Calculated properties

r2SCAN meta-GGA predicts that interstitial N at the coincidence interface of Al3Sc(111) with N-terminated TiN(111) (one solute atom per 0.87 nm², matched at 1:4 surface cells, rotated by 0°, TiN strained by -3.4% and -3.4%) (remark: not checked against measurements; an idealized interface, with no sites tried inside the TiN; the conductor would break within itself first) has an E$_{seg}$,FS (interstitial site in bulk Al$_{3}$Sc, solute on the TiN fracture surface, negative if favourable) of 0.89 eV.